At the HSE06+SOC level, Cd2TeSe (I-42d) shows a σ/τ at zero doping and T = 900 K of 0.0016 ×10¹⁸ per Ω m s.

At the HSE06+SOC level, monoclinic CdSbP (C2, no. 5) shows a σ/τ at zero doping and T = 600 K of 0.0081 ×10¹⁸ per Ω m s and a σ/τ at zero doping and T = 900 K of 0.14 ×10¹⁸ per Ω m s.

According to r2SCAN+SOC, monoclinic Sb4Te3Se3 (Cm, no. 8) (remark: The undoped crystal's own electrons and holes change the coefficient by 10 μV/K or more up to 10¹⁸ per cm³ at 300 K, up to 10¹⁹ at 600 K and up to 10²⁰ at 900 K, and the second set's often at heavier doping and lower temperature too. Those values hang on the gap, and on giving electrons and holes the same relaxation time. r2SCAN usually makes a gap too narrow. HSE06 gives these bands a gap of 0.06 eV) has an intrinsic conductivity per unit relaxation time (σ/τ) along the best-conducting principal axis at room temperature of 0.38 ×10¹⁸ per Ω m s, an intrinsic conductivity per unit relaxation time (σ/τ) along the best-conducting principal axis at T = 600 K of 1.3 ×10¹⁸ per Ω m s, an intrinsic conductivity per unit relaxation time (σ/τ) along the best-conducting principal axis at T = 900 K of 3.4 ×10¹⁸ per Ω m s, an undoped electrical conductivity over relaxation time along the second principal axis at room temperature of 0.34 ×10¹⁸ per Ω m s, an undoped electrical conductivity over relaxation time along the second principal axis at 600 K of 1.2 ×10¹⁸ per Ω m s and an undoped electrical conductivity over relaxation time along the second principal axis at 900 K of 3.2 ×10¹⁸ per Ω m s.

According to r2SCAN+SOC, Ba5Sb2O2 (P4/mmm) (remark: The undoped crystal's own electrons and holes change the coefficient by 10 μV/K or more up to 10¹⁸ per cm³ at 600 K and up to 10¹⁹ at 900 K, and the second set's often at heavier doping and lower temperature too. Those values hang on the gap, and on giving electrons and holes the same relaxation time. r2SCAN usually makes a gap too narrow. HSE06 gives these bands a gap of 0.68 eV) has a σ/τ at zero doping and T = 300 K of 0.00012 ×10¹⁸ per Ω m s, a σ/τ at zero doping and T = 600 K of 0.027 ×10¹⁸ per Ω m s and a σ/τ at zero doping and T = 900 K of 0.22 ×10¹⁸ per Ω m s.

According to HSE06+SOC, tetragonal Cu2InGaSe4 (I-4, no. 82) has a σ/τ at zero doping and T = 600 K of 0.00019 ×10¹⁸ per Ω m s and a σ/τ at zero doping and T = 900 K of 0.010 ×10¹⁸ per Ω m s.

According to r2SCAN+SOC, CuInS2 (R3m) (remark: The undoped crystal's own electrons and holes change the coefficient by 10 μV/K or more up to 10²⁰ per cm³ at 300 K, up to 10²⁰ at 600 K and up to 10²¹ at 900 K, and the second set's often at heavier doping and lower temperature too. Those values, of which some even have their sign reversed, hang on the overlap, and on giving electrons and holes the same relaxation time. r2SCAN can close a real gap. HSE06 gives these bands a gap of 0.02 eV) has a σ/τ at zero doping and T = 300 K of 6.1 ×10¹⁸ per Ω m s, a σ/τ at zero doping and T = 600 K of 11 ×10¹⁸ per Ω m s and a σ/τ at zero doping and T = 900 K of 17 ×10¹⁸ per Ω m s.

At the r2SCAN+SOC level, triclinic PdSe6Br2 (P-1, no. 2) (remark: The undoped crystal's own electrons and holes change the coefficient by 10 μV/K or more up to 10¹⁹ per cm³ at 900 K, and the second set's often at heavier doping and lower temperature too. Those values hang on the gap, and on giving electrons and holes the same relaxation time. r2SCAN usually makes a gap too narrow. HSE06 gives these bands a gap of 1.60 eV) shows a σ/τ at zero doping and T = 600 K of 0.0015 ×10¹⁸ per Ω m s and a σ/τ at zero doping and T = 900 K of 0.049 ×10¹⁸ per Ω m s.

At the r2SCAN+SOC level, orthorhombic Sn7GeO16 (Immm, no. 71) shows an intrinsic σ/τ along the a axis at 900 K of 0.00010 ×10¹⁸ per Ω m s, a relaxation-time-normalized electrical conductivity of the undoped crystal parallel to the b axis at 900 K of 9.9e-05 ×10¹⁸ per Ω m s and an intrinsic c-axis conductivity normalised by the relaxation time τ at 900 K of 0.00012 ×10¹⁸ per Ω m s.

At the HSE06+SOC level, tetragonal ZnInGaTe4 (I-4, no. 82) shows an intrinsic σ/τ along the a axis at 900 K of 0.00038 ×10¹⁸ per Ω m s and an intrinsic c-axis conductivity normalised by the relaxation time τ at 900 K of 0.00028 ×10¹⁸ per Ω m s.

At the HSE06+SOC level, monoclinic Cu2ZnGeTe3S (Cm, no. 8) shows an intrinsic conductivity per unit relaxation time (σ/τ) along the best-conducting principal axis at room temperature of 0.00052 ×10¹⁸ per Ω m s, an intrinsic conductivity per unit relaxation time (σ/τ) along the best-conducting principal axis at T = 600 K of 0.072 ×10¹⁸ per Ω m s, an intrinsic conductivity per unit relaxation time (σ/τ) along the best-conducting principal axis at T = 900 K of 0.51 ×10¹⁸ per Ω m s, an undoped electrical conductivity over relaxation time along the second principal axis at room temperature of 0.00027 ×10¹⁸ per Ω m s, an undoped electrical conductivity over relaxation time along the second principal axis at 600 K of 0.041 ×10¹⁸ per Ω m s and an undoped electrical conductivity over relaxation time along the second principal axis at 900 K of 0.30 ×10¹⁸ per Ω m s.

According to HSE06+SOC, monoclinic SbTeSe (C2/m, no. 12) has an intrinsic conductivity per unit relaxation time (σ/τ) along the best-conducting principal axis at room temperature of 0.057 ×10¹⁸ per Ω m s, an intrinsic conductivity per unit relaxation time (σ/τ) along the best-conducting principal axis at T = 600 K of 1.4 ×10¹⁸ per Ω m s, an intrinsic conductivity per unit relaxation time (σ/τ) along the best-conducting principal axis at T = 900 K of 5.7 ×10¹⁸ per Ω m s, an undoped electrical conductivity over relaxation time along the second principal axis at room temperature of 0.018 ×10¹⁸ per Ω m s, an undoped electrical conductivity over relaxation time along the second principal axis at 600 K of 0.40 ×10¹⁸ per Ω m s and an undoped electrical conductivity over relaxation time along the second principal axis at 900 K of 1.8 ×10¹⁸ per Ω m s.

At the r2SCAN+SOC level, triclinic ZnIn3AsSe4 (P1, no. 1) shows a σ/τ at zero doping and T = 600 K of 3.6e-05 ×10¹⁸ per Ω m s and a σ/τ at zero doping and T = 900 K of 0.0033 ×10¹⁸ per Ω m s.